First-principles data

Q: What does r²SCAN give for V2W5 (C2/m)?
A: The ε_2^inter(3 eV) is 23 and the ε_2^inter(5 eV) is 22.

Task: estimate the r²SCAN result for Mg5Ru intermetallic (C2/m, monoclinic).
Answer: ε_2^inter(0.5 eV) 44, ε_2^inter(0.75 eV) 41, ε_2^inter(1 eV) 31, ε_2^inter(1.25 eV) 28, ε_2^inter(1.5 eV) 23 and ε_2^inter(2 eV) 20

Task: estimate the r²SCAN result for CuSe (copper selenide) (P63mc, hexagonal).
Answer: ε_2^inter(3 eV) 1.5 and ε_2^inter(5 eV) 5.0

Q: What does r²SCAN give for Mg5Au4Bi intermetallic (P4/mmm, tetragonal)?
A: The ε_2^inter(3 eV) is 4.2 and the ε_2^inter(5 eV) is 3.6.

Task: estimate the r²SCAN result for Ba3RhIn intermetallic (C2/m, monoclinic).
Answer: ε_2^inter(3 eV) 9.8 and ε_2^inter(5 eV) 3.3

Q: What does r²SCAN give for Nb4InSiC2 (P-6m2, hexagonal)?
A: The ε_2^inter(3 eV) is 19 and the ε_2^inter(5 eV) is 13.

Task: estimate the r²SCAN result for ScO (Pmmn).
Answer: ε_2^inter(0.5 eV) 1.9, ε_2^inter(0.75 eV) 5.5, ε_2^inter(1 eV) 8.8, ε_2^inter(1.25 eV) 11, ε_2^inter(1.5 eV) 11 and ε_2^inter(2 eV) 4.6

Task: estimate the r²SCAN result for TiCoPtGa (F-43m).
Answer: ε_2^inter(0.5 eV) 0.02, ε_2^inter(0.75 eV) 0.23, ε_2^inter(1 eV) 11, ε_2^inter(1.25 eV) 27, ε_2^inter(1.5 eV) 17 and ε_2^inter(2 eV) 20

Q: What does r²SCAN give for Zr6Bi2Te (zirconium bismuth telluride) (Amm2, orthorhombic)?
A: The ε_2^inter(3 eV) is 13 and the ε_2^inter(5 eV) is 8.4.

Task: estimate the r²SCAN result for FeNi5 intermetallic (Cmmm, orthorhombic).
Answer: ε_2^inter(0.5 eV) 42, ε_2^inter(0.75 eV) 35, ε_2^inter(1 eV) 36, ε_2^inter(1.25 eV) 37, ε_2^inter(1.5 eV) 32 and ε_2^inter(2 eV) 27

Task: estimate the r²SCAN result for Fe3Si (iron silicide) (P63/mmc, hexagonal).
Answer: ε_2^inter(0.5 eV) 62, ε_2^inter(0.75 eV) 42, ε_2^inter(1 eV) 29, ε_2^inter(1.25 eV) 24, ε_2^inter(1.5 eV) 21 and ε_2^inter(2 eV) 24

Task: estimate the r²SCAN result for Pd4PtAu7 intermetallic (P-3m1, trigonal).
Answer: ε_2^inter(0.5 eV) 48, ε_2^inter(0.75 eV) 44, ε_2^inter(1 eV) 39, ε_2^inter(1.25 eV) 29, ε_2^inter(1.5 eV) 22 and ε_2^inter(2 eV) 15